Computed values

* In3Al4As4Bi3 in R3m: BEEF-vdW calculated bandgap energy 0.00 eV
* CsICl6 in R-3, -1.5% biaxial strain parallel to (0001): DFT-PBEsol median optical transition energy 4.359 eV, E_strained − E_unstrained 2.031 meV/atom, mean in-plane normal stress in the tension-positive convention -0.342 GPa
* Ge2Ga2S5 in P-3m1: OFR2 calculated bandgap energy 0.00 eV
* In3BN2P2 in P3m1, -3.6% biaxial strain parallel to (0001): DFT-r2SCAN lattice parameter a 3.462 Å, cell parameter along the c axis 12.46 Å, calculated density 5.715 g cm⁻³, mean nearest-neighbor separation 2.025 Å, shortest bond length from In to its first coordination sphere 2.114 Å, distance from In to its farthest first-shell neighbor 2.163 Å
* SrRaSTe in R3m: DFT-PBEsol cell volume per atom 35.2 Å³/atom
* Co2Mg4YSr in Amm2, in the SrYMg4Pt2 lattice: PBEsol+DMFT largest long-lived d-shell local moment in the paramagnetic state 0.615 Bohr magnetons, instantaneous d-shell moment (maximum over sites) 1.400 Bohr magnetons, quasiparticle mass enhancement 1/Z 1.596
* ZnCa2O3 in Immm: rigid-ion Morse (force field) GH 65.39 GPa, Young's modulus (Voigt–Reuss–Hill average) 167.7 GPa, ν_VRH 0.282, longitudinal wave speed cL in a polycrystal 6.999 km/s, polycrystalline shear wave velocity 3.856 km/s, θD from the mean sound velocity 556.1 K
* CaB2O3F2 in P31m: DFT-PBEsol E_form -2.99 eV per atom
* Sn4FeSc2Ge2 in I4/mmm: vdW-DF2 (remark: doubtful) D(E) averaged from about 0.2 eV below to about 0.2 eV above EF 0.233 states/eV per atom
* Ba3As2P in P-62m: DFT-HSE06 calculated bandgap energy 0.98 eV
* Pb3Hg2Zn3S8 in P3m1: DFT-HSE06 calculated lowest direct bandgap 1.483 eV
* CoPd2 in C2/m, spins ferromagnetic: r2SCAN-L net spin moment 0.87 μB per atom
* IrY3 in Cmcm: DFT-r2SCAN lattice parameter a 3.897 Å, lattice constant b 12.23 Å, cell parameter along the c axis 9.129 Å, calculated density 7.006 g cm⁻³, mean nearest-neighbor separation 2.871 Å, shortest bond length from Y to its first coordination sphere 2.835 Å
* Al3InAsPSb2 in I212121: DFT-r2SCAN hole eff. mass (directional harmonic avg.) 0.214 m₀
* Cd6S2Se3Te in Pm, +0.8% [001] uniaxial strain: PBEsol+D3 calculated bandgap energy 0.35 eV
* Co3Pt2Ni3 in R-3m: DFT-r2SCAN lattice parameter a 4.126 Å, cell parameter along the c axis 20.00 Å, calculated density 12.55 g cm⁻³, mean nearest-neighbor separation 2.478 Å